DFT results

Crystal	Space group	System	Functional	Remark	ω_max(Γ) [cm-1]
B2 CuZn	-	(111) in-plane biaxial strain of +1%	DFT-PBEsol	without LO-TO splitting	215
CdBeSSe	P3m1	-	DFT-PBEsol	without LO-TO splitting	572